First-principles data

When LiCl (lithium chloride) [P63mc, No. 186] (+3% shear strain between [0001] and [11-20]) is calculated with LDA, the strain energy Es is 0.528 meV/atom and the τ is 0.290 GPa.
We ran PET-OMAD-S (machine-learned potential) on Al3AsSb2 [P3m1, No. 156] (-2% biaxial strain in the (10-10) plane) and found that its strain energy Es is 7.451 meV/atom and its mean in-plane stress (negative in compression) is -2.230 GPa.
When CdZn5O6 [P3m1] (-1.5% biaxial strain in the (0001) plane, other dimensions held) is calculated with PBE (remark: doubtful), the strain energy Es is 5.210 meV/atom.
When Si2C3 [I-4m2] (-2.4% uniaxial strain along [001]) is calculated with GFN1-xTB (tight binding), the strain energy Es is 5.639 meV/atom and the uniaxial stress σ (positive in tension) is -7.368 GPa.
When Ga5P2As2Sb [R3m, No. 160] (-1.6% biaxial strain in the (10-10) plane) is calculated with PET-MAD-S 1.6+D3(BJ) (machine-learned potential), the strain energy Es is 5.030 meV/atom and the mean in-plane stress (negative in compression) is -2.323 GPa.
When GaAlN2 [P3m1] (+4.5% biaxial strain in the (0001) plane) is calculated with PBE (remark: doubtful: it includes the strain energy of another functional's geometry), the strain energy Es is 30.50 meV/atom.
We ran MACE-MPA-0 (machine-learned potential) on MgCd2O3 [P-3m1] (-1% biaxial strain in the (0001) plane) and found that its strain energy Es is 1.753 meV/atom and its mean in-plane stress (negative in compression) is -2.297 GPa.
We ran LDA on MgScGaO4 (magnesium scandium gallium oxide) [R3m, No. 160] (+3% uniaxial strain along [0001]) and found that its strain energy Es is 5.627 meV/atom and its uniaxial stress σ (positive in tension) is 5.534 GPa.